Calculated properties

crystal	space group	case	theory	formation energy ΔE_f with the Fermi level at the center of the bandgap [eV]
tetragonal Be₂SeS	I4̄2d	selenium interstitial, under the most favorable growth conditions for the defect	r2SCAN with HSE06 band edges	4.01